Calculated properties

- In3GaAs3P in Cm: M06-2X calculated lowest direct bandgap 3.331 eV, median optical transition energy E_med 7.195 eV
- La6Bi3PTe2 in #12: PET-MAD-S 1.6 (machine-learned potential) Hill-averaged shear modulus GH 29.12 GPa, modulus of elasticity (Hill average) 72.34 GPa, Poisson's ratio (Voigt–Reuss–Hill average) 0.242, polycrystalline P-wave velocity 3.492 km/s, transverse sound velocity vt of the polycrystalline aggregate 2.037 km/s, ΘD (elastic) 206.7 K
- C2I4 in #14, at 2 GPa: HSE06+D3 calculated lowest direct bandgap 3.399 eV, hole effective mass (harmonic mean over directions) 1.773 m_e
- Cs2CaSnO4 in #10: GGA-PBEsol electron band mass 0.31 m_e